Simulation summary

- gaseous SnCl3(NC4H8), name: trichloro(pyrrolidino)tin: binary-encounter-Bethe (BEB) theory on Hartree-Fock orbitals with an ωB97M-V threshold (remark: not checked against measurements) peak total electron-impact ionization cross section 23.4 Å², electron energy at the peak of the ionization cross section 74 eV
- TiC in Fm-3m, Ni on C's site, rich limits set by the pure elements or spontaneous vacancies, ignoring other compounds: RPBE on r²SCAN geometries (remark: not checked against measurements) solution energy (Ti-rich, Ni from bulk Ni) 2.83 eV, solution energy (C-rich, Ni from bulk Ni) 3.33 eV
- gaseous Zr(NHMe)4: PBE0-D3(BJ) dipole moment 0.42 D, HOMO energy -6.05 eV, calculated HOMO-LUMO gap 5.74 eV, zero-point energy 558.5 kJ/mol, standard entropy at 298 K 539 J/(mol K), harmonic wavenumber of the strongest infrared band 2989 cm-1
- Co(CO)(NO)* dissociation into Co(NO)* and CO* on the Co/Si-terminated CoSi(100) surface: RPBE//rev-vdW-DF2 (remark: this method puts whole depositions too far uphill) reaction energy (each species adsorbed separately) 0.10 eV
- gaseous OBr2, name: oxygen dibromide: PBE0-D3(BJ)//ωB97X-D3(BJ) adiabatic ionization energy 9.92 eV
- cubic CeO2, Zn_Ce: hybrid DFT (HSE06) (remark: r2SCAN misplaces the host's 4f levels; a charge may not be stable; the host's gap may be too narrow) transition level above valence band (+4/+3) 1.03 eV, transition level below conduction band (+4/+3) 2.60 eV, transition level above valence band (+3/+2) 1.25 eV, transition level below conduction band (+3/+2) 2.38 eV, transition level above valence band (+2/+1) 1.31 eV, transition level below conduction band (+2/+1) 2.32 eV
- CpH adsorbed on Al-terminated θ-CuAl2(001): r²SCAN+rVV10//rev-vdW-DF2 (remark: the same calculation in rev-vdW-DF2 missed its lab check) adsorption energy (negative if bound) -1.73 eV, formation energy (against CH4(g) and H2(g)) 5.04 eV
- interstitial O in amorphous In-Ga-Zn oxide (In:Ga:Zn = 10:1:1), at a site where it rests at charge 0 as a peroxide ion, with O bonded to In at 2.28 Å, In at 2.28 Å, and O bonded to Ga at 1.92 Å, In at 2.23 Å, In at 2.60 Å, Fermi level at the conduction band minimum, against ½O2: DD-PBE0 (remark: a learned potential made the glass; not checked against measurements, and a related check on crystals missed; one site in one model) formation energy (charge 0) 1.00 eV
- COOH* → CO* + OH* on Ru(0001): r²SCAN+rVV10//rev-vdW-DF2 (remark: not checked against measurements) reaction energy (each species adsorbed separately) -0.89 eV
- the gas-phase oxidative addition Ir(MeCp) + H2 → IrH2(MeCp): ωB97X-D3(BJ) H-H distance (broken bond, in the product) 2.10 Å, H-H Mayer bond order (broken bond, in the product) 0.00, Ir-H distance (new bond in the product) 1.61 Å, Ir-H Mayer bond order (new bond in the product) 0.93, Hirshfeld charge on the Ir in the product 0.06 e
- the gas-phase dissociation BCl2(SMe) → BCl(SMe) + Cl: PBE0-D3(BJ)//ωB97X-D3(BJ) (remark: not checked against measurements) bond dissociation energy at 0 K 4.98 eV
- ZrO2(-111) (monoclinic, clean surface), surface Zr atom (bonded to 6 O, and to 2 F of the adsorbate; 0.4 Å below the adsorbate-free surface's top heavy atom) beside reacted XeF2 (split into Xe (on Zr) and 2 × F (on Zr)), adsorption density 0.75 nm⁻²: HSE06 ΔSCF on r²SCAN+rVV10 geometries (remark: its lab check passed, but had no case like this; other products may be lower; less sure for a transition metal in a compound) core-level Zr 3d5/2 binding-energy shift (relative to the substrate's own line) 0.11 eV
- gas-phase reaction BH2N(CH3)2 → BH2NCH3 + CH3: PBE0-D3(BJ) (remark: not checked against measurements) reaction enthalpy at 298 K 357.8 kJ/mol, reaction entropy at 298 K and 1 bar 193 J/(mol K)
- Ta3S2 in Aem2, geometry optimized at the r²SCAN level, axis convention c < a < b: HSE06 + Boltzmann transport with a constant mean free path (remark: not checked against measurements; its Fermi surface is small, so slight doping could change this greatly; it may really have a gap in this method) transverse orbital magnetoresistance Δρ/ρ (averaged over three axes, with field times mean free path at 100 T nm) 5.8 %, transverse orbital magnetoresistance Δρ/ρ (averaged over three axes, with field times mean free path at 1000 T nm) 220 %, longitudinal orbital magnetoresistance Δρ/ρ (averaged over three axes, with field times mean free path at 100 T nm) 2.4 %, longitudinal orbital magnetoresistance Δρ/ρ (averaged over three axes, with field times mean free path at 1000 T nm) 28 %
- electron-impact fragmentation of Mo(PF3)3 gas into the positive ion Mo(PF3)2⁺ and the negative ion PF3⁻: r²SCAN-D4//ωB97X-D3(BJ) (remark: not checked against measurements; a ground state's spin is unsure) thermochemical threshold energy at 0 K 9.83 eV
- hydrogen-covered 4H-SiC(000-1), reaction SiH2(g) + H* → SiH3* (insertion in a surface bond) at a surface C atom, surface supercell of 0.98 nm²: HSE06-D3(BJ)//r²SCAN+rVV10 (remark: not checked against measurements) activation barrier (from the adsorbed state) 0.53 eV, reverse barrier 3.02 eV